{"formula": "UPb2Rb3S6", "sg": "C2/m", "xc": "r²SCAN+rVV10", "volume [Å³ per atom]": 28.9}
{"formula": "C12H11N3OS", "sg": "P-1", "xc": "r²SCAN+rVV10", "mean Bader basin volume (C) [Å³]": 9.8, "mean Bader basin volume (H) [Å³]": 5.8, "mean Bader basin volume (O) [Å³]": 17.0, "mean Bader basin volume (N) [Å³]": 14.2, "mean Bader basin volume (S) [Å³]": 24.2}
{"formula": "β-bismuth fluoride", "xc": "r²SCAN", "field gradient Vzz (Bi) [×10²¹ V/m²]": 8.17, "field gradient's asymmetry (Bi)": 0.70, "quadrupole coupling size (Bi) [MHz]": 83.4, "highest NQR line (Bi) [MHz]": 13.3}
{"formula": "Zr8Sc3", "sg": "C2/m", "xc": "r²SCAN", "absorption of a small sphere in water (400 to 700 nm) [μm²/μm³]": 17, "absorption of a small sphere in water (700 to 1350 nm) [μm²/μm³]": 4.7}
{"formula": "Sn2Ru2CeLa", "sg": "Cm", "xc": "r²SCAN", "formation energy [eV per atom]": -0.67}
{"formula": "In6Ni6Ca", "sg": "Immm", "xc": "r²SCAN", "formation energy [eV per atom]": -0.23}
{"formula": "Fe2MnCl8", "sg": "C2/m", "xc": "r²SCAN+U+rVV10", "electron density of states mass [m_e]": 12, "effective density of conduction states at 300 K [per cm³]": 1e+21, "distance to the next conduction band of its spin [eV]": 0.02, "hole density of states mass [m_e]": 18, "effective density of valence states at 300 K [per cm³]": 1.9e+21, "distance to the next valence band of its spin [eV]": 0.18}
{"formula": "AgGaSiS4", "sg": "I-4", "xc": "r²SCAN shifted to the HSE06 gap", "refractive index at 589 nm (across c)": 2.44, "refractive index at 589 nm (along c)": 2.39}
{"formula": "Na3LiTi2O6", "sg": "C2/m", "xc": "r²SCAN shifted to the HSE06 gap", "refractive index at long wavelengths": 1.98, "electronic permittivity": 3.90, "refractive index at 589 nm": 2.03, "birefringence at long wavelengths": 0.130, "birefringence at 589 nm": 0.147, "Abbe number": 26}
{"formula": "C10H12N8O4", "sg": "C2/c", "xc": "r²SCAN+rVV10", "energy above hull [meV/atom]": 148, "cohesive energy [eV/atom]": 4.89, "density [g/cm³]": 1.60}
{"formula": "Cu2Ir2La3Ge4", "sg": "Immm", "xc": "r²SCAN", "formation energy [eV per atom]": -0.81}
{"formula": "Pd3CeBa4O12", "sg": "C2/m", "xc": "r²SCAN", "electron density of states mass [m_e]": 14, "effective density of conduction states at 300 K [per cm³]": 1.3e+21, "distance to the next conduction band [eV]": 0.00, "hole mass [m_e]": 3.8, "hole density of states mass [m_e]": 7.8, "effective density of valence states at 300 K [per cm³]": 5.4e+20}